First-principles data

MgTiRh4Zn2 in P4/mmm | DFT-PBEsol | lowest optical phonon at the zone centre (negative if imaginary): 95.40 cm⁻¹
Y6In2CN in P4/mmm | DFT (r2SCAN) | density: 5.693 g/cm³ | mean distance to the nearest neighbour: 2.626 Å | lattice constant a: 4.864 Å | lattice constant c: 9.729 Å | mean distance from the In site to its 12 nearest neighbours: 3.440 Å
HgZn5S5Se in P3m1, -1.6% uniaxial strain parallel to [0001] | AM05 | onset of strong absorption (10 per μm): 3.007 eV | reflectance at 589 nm: 22.91 % | refractive index at 589 nm: 2.818 | extinction coefficient at 589 nm: 0.211 | refractive index at 193 nm: 2.475 | extinction coefficient at 193 nm: 1.833
Sn4H8N2S2 in C2/c | rVV10 | formation energy: 0.23 eV per atom
Cd5Al2 in C2/c | DFT-PBEsol (remark: doubtful) | density of states within about 0.4 eV of the Fermi level: 0.355 states/eV per atom
La3BiSe2 in P-3m1 | DFT-PBEsol | volume: 29.8 Å³ per atom
ordered Cu2HgSi0.5Ge0.5S4 in Amm2 | MS1 | mean electron effective mass: 0.12 electron masses
Sc3S in Cmcm, +3% uniaxial strain parallel to [010] | DFT (r2SCAN) | lattice constant a: 3.509 Å | lattice constant b: 11.29 Å | lattice constant c: 8.255 Å | density: 3.392 g/cm³ | mean distance to the nearest neighbour: 2.677 Å | shortest distance from Sc to its first shell of neighbours: 2.671 Å
Al2Ge2O7 in C2/c | revTPSS (remark: doubtful: it includes the strain energy of another functional's geometry) | formation energy: -2.22 eV per atom
TiScBr6 in R-3, at the lattice parameters of TiGaBr6 | DFT-PBEsol | density of states within about 0.2 eV of the Fermi level: 0.681 states/eV per atom | spin polarisation near the Fermi level: 99.97 % | largest spin moment on one atom: 0.846 μB
Sc6WO12 in R-3, at 1.5 gigapascals | optB88-vdW | calculated band gap: 3.16 eV
Sn4S6TeSe in Pm | r2SCAN+rVV10 | density of states within about 0.4 eV of the Fermi level: 0.257 states/eV per atom
L12 VCo3 | hybrid DFT (HSE06) | calculated band gap: 0.00 eV
MoCu2B4 in Immm, +0.75% uniaxial strain parallel to [010] | DFT-PBEsol | density of states within about 0.2 eV of the Fermi level: 0.561 states/eV per atom | energy relative to the unstrained cell: 0.323 meV/atom | uniaxial stress, positive in tension: 1.733 GPa
W2MoCo2Ni7 in C2/m, -4.5% (010) biaxial strain | EAM (force field) | energy relative to the unstrained cell: 24.51 meV/atom | mean in-plane stress, positive in tension: 1.002 GPa
CaCoPt2Ga4 in R-3m | SevenNet-0 (machine-learned potential) | lowest optical phonon at the zone centre (negative if imaginary): -51.67 cm⁻¹